{"compound": "Sn_W–H_ad complex in free-standing monolayer 2H-WSe2", "method": "dielectric-dependent range-separated hybrid r2SCAN", "remark": "the same atoms are lower as another defect; such values missed their lab check", "transition level above valence band (+1/0) [eV]": 0.57, "transition level below conduction band (+1/0) [eV]": 2.01, "transition level relative to the vacuum level (+1/0) [eV]": -5.20, "transition level above valence band (0/-1) [eV]": 1.34, "transition level below conduction band (0/-1) [eV]": 1.24, "transition level relative to the vacuum level (0/-1) [eV]": -4.43}